Within MS-B86bl, CaY2Ag2Au (I4mm, tetragonal) is found to have a DOS near EF (about ±0.4 eV) of 0.644 states/eV per atom.

HfFe5 (P2/m, monoclinic) was studied in HSE06, where its DOS near EF (about ±0.4 eV) equals 0.422 states/eV per atom, its near-EF spin polarization equals -23.84 % and its maximum spin magnetic moment on a single atom equals 3.196 μ_B.

Within optB86b-vdW, LaPtAs (Cmcm, orthorhombic) is found to have a DOS near EF (about ±0.4 eV) of 0.384 states/eV per atom.

Within AM05, fluorite-type YH2 is found to have a DOS near EF (about ±0.4 eV) of 0.230 states/eV per atom.

Within HSE12s, ordered Zr2Sn0.75Ge0.25 (I4mm, tetragonal) is found to have a DOS near EF (about ±0.4 eV) of 0.663 states/eV per atom and an enthalpy of mixing ΔH_mix from the P4/nmm end members Zr2Ge and Zr2Sn of 15.85 meV/atom.

Within LDA, Nb4Rh4Sn3Sb (P-43m) (+1% biaxial strain in the (111) plane) is found to have a DOS near EF (about ±0.4 eV) of 0.891 states/eV per atom.

Within optB88-vdW, CaY2Pt2Au (I4mm, tetragonal) is found to have a DOS near EF (about ±0.4 eV) of 0.563 states/eV per atom.

Within vdW-DF3-opt2, Sc4Au6CuAg (I4mm, tetragonal) is found to have a DOS near EF (about ±0.4 eV) of 0.360 states/eV per atom.

ordered Y3Al0.5Ga0.5Se2 (C2/m, monoclinic) (ε_biax = +1.5% in the (001) plane) was studied in LAK, where its DOS near EF (about ±0.4 eV) equals 0.227 states/eV per atom.

Within HSE06, Sc2NiZn (Cmmm, orthorhombic) is found to have a DOS near EF (about ±0.4 eV) of 0.501 states/eV per atom.

Within optB86b-vdW, W8NbMo (P-1, triclinic) is found to have a DOS near EF (about ±0.4 eV) of 0.466 states/eV per atom.

Fe3CoSn8 (P422, tetragonal) was studied in PBEsol (remark: not the ground state; doubtful: the cell isn't fully relaxed), where its DOS near EF (about ±0.4 eV) equals 0.721 states/eV per atom, its near-EF spin polarization equals -34.21 %, its highest Γ-point phonon frequency of the simulation cell equals 231.6 cm⁻¹, its maximum spin magnetic moment on a single atom equals 1.644 μ_B and its enthalpy of mixing ΔH_mix from the I4/mcm end members FeSn2 and CoSn2 equals 15.50 meV/atom.

Ti3Pb (Cmcm) was studied in r²SCAN, where its DOS near EF (about ±0.4 eV) equals 1.125 states/eV per atom and its highest Γ-point phonon frequency of the simulation cell equals 272.1 cm⁻¹.

Within vdW-DF-cx, TaWNb2S8 (P3m1, trigonal) is found to have a DOS near EF (about ±0.4 eV) of 0.530 states/eV per atom.

BaCu2 (Cmmm) was studied in r²SCAN, where its DOS near EF (about ±0.4 eV) equals 0.435 states/eV per atom and its highest Γ-point phonon frequency of the simulation cell equals 155.5 cm⁻¹.

Within BLYP, MgMo2O4 (Fd-3m, cubic) (under 6 GPa) is found to have a DOS near EF (about ±0.4 eV) of 0.511 states/eV per atom.

ScPtPdIn (Imm2) was studied in GAM, where its DOS near EF (about ±0.4 eV) equals 0.550 states/eV per atom.

Ruddlesden-Popper Sr3Fe2O6 (I4/mmm, tetragonal) (sheared by +3% between the [001] and [110] axes) was studied in PBEsol (remark: not the ground state), where its DOS near EF (about ±0.4 eV) equals 0.417 states/eV per atom, its near-EF spin polarization equals -63.94 %, its maximum spin magnetic moment on a single atom equals 3.235 μ_B, its strain energy equals 2.195 meV/atom and its σ_shear equals 1.774 GPa.

Within LDA, HfGaAl2 (Fmmm, orthorhombic) is found to have a DOS near EF (about ±0.4 eV) of 0.310 states/eV per atom.

PbSiTe3 (P-31m) was studied in r2SCAN+rVV10+SOC, where its DOS near EF (about ±0.4 eV) equals 0.467 states/eV per atom.

Within PBEsol, B6Si (R-3m, rhombohedral) is found to have a DOS near EF (about ±0.4 eV) of 0.145 states/eV per atom.

Within optB86b-vdW, Hg2Sn2Bi3As (C2, monoclinic) is found to have a DOS near EF (about ±0.4 eV) of 0.208 states/eV per atom.

Within rVV10, PtPd2Cd (Cmmm, orthorhombic) is found to have a DOS near EF (about ±0.4 eV) of 0.837 states/eV per atom.

Within HSE12, Co4Al4SiGe (C2/m) is found to have a DOS near EF (about ±0.4 eV) of 0.381 states/eV per atom.